First-principles data

Compound, Space group, System, Theory, Remark, Result
Mg2AlTaN4, Pmn21, -, r²SCAN0, -, calculated largest gap near EF 5.659 eV; calculated highest occupied to lowest unoccupied eigenvalue gap 5.659 eV
Ba3Hf2ZrO9, P-3m1, "S substitutional on O (next to 1 Hf and 1 Zr), 1 of 18 replaced", hybrid DFT (HSE06), -, calculated largest gap near EF 3.539 eV; calculated highest occupied to lowest unoccupied eigenvalue gap 3.539 eV
Y2LuAlO6, R-3, "neutral O-site vacancy, 30-site supercell", hybrid DFT (HSE06), -, calculated largest gap near EF 2.937 eV; calculated highest occupied to lowest unoccupied eigenvalue gap 1.942 eV
Y4Sc3InN8, R3m, "neutral Sc vacancy (site 3 of 3), 48-atom cell", hybrid DFT (HSE06), "doubtful: the moment doesn't fit the electron count, so bands are partly filled on this k-mesh", calculated largest gap near EF 0.947 eV; calculated highest occupied to lowest unoccupied eigenvalue gap 0.000 eV; net spin magnetization integrated over the cell 2.555 μB; maximum atom-resolved spin moment 0.425 μB